BiBa6Sb2Br3 [#12] was studied in rev-vdW-DF2 (remark: doubtful), where its harmonic mean of the directional hole effective masses equals 0.516 mₑ.
PdFe2 [#65] was studied in vdW-DF2, where its calculated bandgap energy equals 0.00 eV.
Within HISS, SnCdPb2Te4 [#160] (+2% uniaxial strain along [0001]) is found to have a calculated bandgap energy of 0.74 eV.
Within PBEsol, Ca3Zn3BiP2H3 [R3] is found to have a static ε_r of 20.5.
AlPt2Mo4Nb [#115] was studied in vdW-DF-cx (remark: doubtful: it includes the strain energy of another functional's geometry), where its E_form equals -0.22 eV/atom.
NiRhHf2 [#123] was studied in PBEsol, where its mean density of states in a window of roughly ±0.2 eV centred on E_F equals 0.961 states/eV per atom.
tetragonal NbYO4 [#88] (-0.75% uniaxial strain along [001]) was studied in PBEsol, where its static ε_r equals 21.4.
Within r2SCAN, Fe2RuIrSr2Si4 [#21] is found to have an atomic volume of 17.7 Å^3/atom.
Within HSE06, FrOsF6 [R-3m] is found to have an a of 8.266 Å, a c of 8.398 Å, a ρ of 5.285 g/cc, a mean NN distance of 2.053 Å, a smallest first-neighbour distance of fluorine of 1.880 Å and a longest F bond length in the first coordination shell of 1.880 Å.
Within r²SCAN+rVV10, VP4 [C2/c] (-2.4% biaxial strain in the (100) plane, other dimensions held) is found to have a calculated bandgap energy of 0.00 eV.
Within MACE-MPA-0+D3(BJ) (machine-learned potential), Mo2SSe2Te [R3m] (+2.4% biaxial strain in the (0001) plane) (remark: without LO-TO splitting) is found to have an ω_max(Γ) of 386 cm^-1.
Within PET-MAD-S 1.6 (machine-learned potential), Ba4N2FBr [R-3m] is found to have a G_VRH of 23.38 GPa, a VRH-averaged elastic modulus E of 59.52 GPa, a C11 of 72.42 GPa, a C12 of 26.99 GPa, a C13 of 28.03 GPa and a C33 of 83.07 GPa.